Task: estimate the PBEsol on r2SCAN geometries result for vanadium diffusion via vacancies in Al1 Os1 (Pm$\bar{3}$m) (starting from V on Os's site and a vacancy of Os, whose lowest pair has V moved to Al's site) (remark: not checked against measurements; an upper bound; activation energies built on it missed their lab check).
Answer: 3D migration barrier 3.01 eV and highest transition-state energy among the impurity hops, referenced to the ground-state impurity–vacancy complex 1.90 eV

Task: estimate the rev-vdW-DF2 result for the band of the skeletal bend at Hf bonded to Ge and three N (mixed with the skeletal bend at N bonded to two C and Hf; torsion of CH3 bonded to N; one mode per cell) at the reacting site after the step Ge-H* + Hf(NMe2)4 → Ge-Hf(NMe2)3* + HNMe2 on Ge(111) with a full monolayer of H in on-top sites (1.2 nm² cell) (remark: the product may have lower forms).
Answer: harmonic vibrational frequency 300 1/cm

Q: What does r2SCAN+rVV10 give for a surface O atom (bonded to 2 Zn, and to Al of the adsorbate; 1.6 Å below the adsorbate-free surface's top heavy atom) beside reacted AlCl3 (split into AlCl2 (on F and O) and Cl (on Zn)) on fluorinated wurtzite ZnO(10$\bar{1}$0) with 11.9 F per nm² (coverage 0.75 per nm²) (remark: the surface is metastable, as it has a lower form; other products may be lower)?
A: The d$_{min}$(O–Zn) is 1.88 angstrom, the maximum O–Zn bond length is 1.96 angstrom and the distance from surface O to the bonded Al atom of the adsorbate is 1.78 angstrom.

Task: estimate the LAK on r2SCAN geometries result for an H atom (neighbours Zn at 1.57 Å (which has 3 O), Zn at 1.70 Å (3 O); nearest O at 2.44 and 2.47 Å) at an O vacancy with one H 2.2 Å away (charge -1; as H on metal; the missing O was bonded to 4 Zn; the metals nearest to the vacant site are Zn at 1.6 Å, Zn at 1.6 Å, Zn at 1.9 Å, Zn at 2.3 Å and Zn at 3.4 Å) in amorphous In-Zn-O with In:Zn = 1:5 (remark: such values missed their lab check, which had only other elements; a learned potential made the glass; it may ionize in a larger cell; metals trap two of the electrons, and in HSE06 such forms are almost never as stable as charge +1).
Answer: ²H quadrupolar coupling constant (C_Q) 0.066 MHz and η$_Q$ 0.48